tetragonal Ti2Ba3O7 in I4/mmm, #139 by DFT (r2SCAN) → average volume per atom 14.3 Å³/atom